trigonal PbCdTe2 (space group P3m1) | GGA-PBE | wavenumber of the lowest-lying optical phonon at the Brillouin zone centre (negative if imaginary): 13.70 cm-1
B2NP (space group P-6m2) | DFT-LDA | wavenumber of the lowest-lying optical phonon at the Brillouin zone centre (negative if imaginary): -239.1 cm-1
trigonal Y3C2Br (space group P-3m1), (0001)-plane biaxial strain: -1.5% | DFT-LDA (remark: doubtful) | wavenumber of the lowest-lying optical phonon at the Brillouin zone centre (negative if imaginary): -262.6 cm-1
Se (space group P3121), +1.5% biaxial strain in the (0001) plane, other dimensions held | PBE+D3(BJ) | wavenumber of the lowest-lying optical phonon at the Brillouin zone centre (negative if imaginary): 121.2 cm-1
NaBiSe2 (space group P4/mmm) | PET-OMat-S (machine-learned potential) | wavenumber of the lowest-lying optical phonon at the Brillouin zone centre (negative if imaginary): -141.8 cm-1
rhombohedral Si5Sn (space group R32) | GGA-PBEsol | wavenumber of the lowest-lying optical phonon at the Brillouin zone centre (negative if imaginary): 79.37 cm-1
1T-hafnium(IV) selenide (space group P-3m1), (0001)-plane biaxial strain: +1% | PBE+D3(BJ) | wavenumber of the lowest-lying optical phonon at the Brillouin zone centre (negative if imaginary): 99.33 cm-1
tetragonal Ga2AlNAs2 (space group I-4m2) | PET-MAD-S 1.6 (machine-learned potential) | wavenumber of the lowest-lying optical phonon at the Brillouin zone centre (negative if imaginary): 82.35 cm-1
HfMoN2 (space group P-6) | PET-OMat-S (machine-learned potential) | wavenumber of the lowest-lying optical phonon at the Brillouin zone centre (negative if imaginary): 132.0 cm-1
trigonal Zn6SSe3Te2 (space group P3m1) | PET-OMat-S (machine-learned potential) | wavenumber of the lowest-lying optical phonon at the Brillouin zone centre (negative if imaginary): 27.78 cm-1
zinc blende aluminium antimonide, uniaxial strain ε = -3% along [001] | GGA-PBEsol | wavenumber of the lowest-lying optical phonon at the Brillouin zone centre (negative if imaginary): 311.2 cm-1 | mean high-frequency relative permittivity: 11.96 [experiment: unstrained AlSb (cubic, F-43m): electronic permittivity = 10.2]
Pb2TeSe5 (space group C2/c) | MACE-MPA-0 (machine-learned potential) | wavenumber of the lowest-lying optical phonon at the Brillouin zone centre (negative if imaginary): -85.49 cm-1
trigonal Ga3InSb4 (space group P3m1) | GGA-PBEsol | wavenumber of the lowest-lying optical phonon at the Brillouin zone centre (negative if imaginary): 29.11 cm-1
cubic SrTiO3 (space group Pm-3m), +4.5% biaxial strain in the (001) plane, other dimensions held | rigid-ion Morse (force field) | wavenumber of the lowest-lying optical phonon at the Brillouin zone centre (negative if imaginary): 131.2 cm-1
SnSi3 (space group P-4m2) | PET-OMat-S (machine-learned potential) | wavenumber of the lowest-lying optical phonon at the Brillouin zone centre (negative if imaginary): 97.60 cm-1
monoclinic Ga2Al2GeO8 (space group C2/m), fixed Ga2Al2SiO8 cell | r²SCAN | wavenumber of the lowest-lying optical phonon at the Brillouin zone centre (negative if imaginary): 157.2 cm-1 | mean high-frequency relative permittivity: 3.245 | n∞ (orientational average): 1.802
orthorhombic Al2AsSb (space group Pmm2) | GGA-PBEsol | wavenumber of the lowest-lying optical phonon at the Brillouin zone centre (negative if imaginary): 60.59 cm-1
wurtzite MgO (space group P63mc), +2% biaxial strain in the (10-10) plane | GGA-PBE | wavenumber of the lowest-lying optical phonon at the Brillouin zone centre (negative if imaginary): 175.9 cm-1 | mean high-frequency relative permittivity: 3.001 [experiment: unstrained MgO (NaCl type, Fm-3m): electronic permittivity = 3]
RbYOTe (space group Pmm2), -2.25% biaxial strain in the (001) plane, other dimensions held | GGA-PBE | wavenumber of the lowest-lying optical phonon at the Brillouin zone centre (negative if imaginary): 44.14 cm-1
Nb2CSi (space group R-3m) | PET-MAD-S 1.6 (machine-learned potential) | wavenumber of the lowest-lying optical phonon at the Brillouin zone centre (negative if imaginary): 178.9 cm-1
trigonal Sb2GaP3 (space group P3m1) | GGA-PBEsol (remark: doubtful: it relaxed to a cell whose proportions differ from the given one's by over 8%) | wavenumber of the lowest-lying optical phonon at the Brillouin zone centre (negative if imaginary): -29.03 cm-1
tetragonal ZnSn3O4 (space group I4mm) | PBE+U+D3(BJ)-ATM | wavenumber of the lowest-lying optical phonon at the Brillouin zone centre (negative if imaginary): 79.55 cm-1
orthorhombic CdHgMg2Se4 (space group Pmm2), +1.5% shear deformation between [010] and [100] | GGA-PBE | wavenumber of the lowest-lying optical phonon at the Brillouin zone centre (negative if imaginary): 28.20 cm-1
rhombohedral MgZnO2 (space group R3m), (0001)-plane biaxial strain: -2.4% | GGA-PBEsol | wavenumber of the lowest-lying optical phonon at the Brillouin zone centre (negative if imaginary): 105.2 cm-1 | mean high-frequency relative permittivity: 3.811
hexagonal close-packed metallic silver | r²SCAN | wavenumber of the lowest-lying optical phonon at the Brillouin zone centre (negative if imaginary): 67.41 cm-1
Zr2N2O (space group I4/mmm) | GGA-PBEsol | wavenumber of the lowest-lying optical phonon at the Brillouin zone centre (negative if imaginary): 164.3 cm-1 | mean high-frequency relative permittivity: 5.908 | n∞ (orientational average): 2.431
orthorhombic ZrNbSi2 (space group Pmc21) | PET-OMAD-S (machine-learned potential) | wavenumber of the lowest-lying optical phonon at the Brillouin zone centre (negative if imaginary): 142.8 cm-1
trigonal WMoSi (space group P3m1) | PET-OMat-S (machine-learned potential) | wavenumber of the lowest-lying optical phonon at the Brillouin zone centre (negative if imaginary): 63.55 cm-1
Lu3Sc5S (space group P-62m) | PET-OMat-S (machine-learned potential) | wavenumber of the lowest-lying optical phonon at the Brillouin zone centre (negative if imaginary): 60.37 cm-1
tetragonal lithium aluminum iodide (LiAlI4) (space group P-4m2) | PBE+D3(BJ) | wavenumber of the lowest-lying optical phonon at the Brillouin zone centre (negative if imaginary): 15.32 cm-1
tetragonal Sr2TiBiO6 (space group P4/mmm) | SevenNet-0 (machine-learned potential) | wavenumber of the lowest-lying optical phonon at the Brillouin zone centre (negative if imaginary): -289.8 cm-1
CdI2-type manganous iodide, under an applied pressure of 2 GPa | DFT-LDA (remark: not the ground state) | wavenumber of the lowest-lying optical phonon at the Brillouin zone centre (negative if imaginary): 77.68 cm-1